DFT results

Q: What does r²SCAN give for the sodium scandium fluoride NaScF₄ [P6̄] (+1% biaxial strain parallel to (112̄0))?
A: The lattice constant a is 5.834 Å, the lattice constant c is 6.552 Å, the density is 3.752 g/cm³, the mean distance to the nearest neighbour is 2.181 Å, the shortest distance from F to its first shell of neighbours is 2.129 Å and the longest distance from F to its first shell of neighbours is 2.716 Å.

Q: What does MACE-MPA-0 (machine-learned potential) give for Li2TaVO6 [R3] (+2% uniaxial strain along [0001])?
A: The volume is 10.5 Å³/atom.